Simulation summary

Selenium at the bromine position (site 1 of 2) in ordered LiBr0.5Cl0.5 (Imma) (1 out of 8) was studied in WC (remark: doubtful: it includes the strain energy of another functional's geometry), where its substitution energy equals 2.8 eV. the (110) vacancy-ordered double perovskite Cs2PbCl6 surface (11.5 Å thick film) was studied in GGA-PBE, where its surface energy equals 0.1 J/m². Within GGA-PBEsol, the (11-20) ordered SnSi1.5Ge0.5C2 surface (R3m) (6.8 Å thick film) is found to have a work function of 4.5 eV. Within GGA-PBE, InBiF4 (P21) is found to have a volume of 22 Å³ per atom. Within MACE-MPA-0 (machine-learned potential), a neutral Ni interstitial in Pt3NiSi4 (Pm) (32-atom cell, from the pure elements) is found to have a defect formation energy of 0.4 eV. The (010) surface of CaZn3Se4 (Amm2) (5.1 Å film) was studied in GGA-PBE, where its computed band gap equals 0.0 eV. AgCu2Sn (Cmcm) was studied in r²SCAN, where its volume equals 16 Å³ per atom. the (110) CuSn4 surface (Ccce) (11.1 Å thick film) was studied in rev-vdW-DF2 (remark: doubtful), where its density of states within about 0.2 eV of the Fermi level equals 0.462 states/eV per atom.